Simulation summary

1. InGaZnO4 in the amorphous phase, Ga atom (bonded to 4 O at 1.84 to 1.85 Å), defect-free, quenched sample 2: HSE06 on r2SCAN geometries (remark: such values missed their lab check; a learned potential made the glass) ⁷¹Ga NMR quadrupolar coupling parameter C_Q 11.6 MHz
2. Ga2O3 in the amorphous phase, Ga atom (bonded to 6 O; 3.98 Å from the defect) at interstitial H (charge +1; as a hydroxyl; nearest metals Ga at 2.4 Å, Ga at 2.5 Å, Ga at 2.7 Å, Ga at 3.1 Å and Ga at 3.3 Å): HSE06 on r2SCAN geometries (remark: such values missed their lab check; a learned potential made the glass; includes a lasting rearrangement of the glass) ⁷¹Ga NMR quadrupolar coupling parameter C_Q -11.6 MHz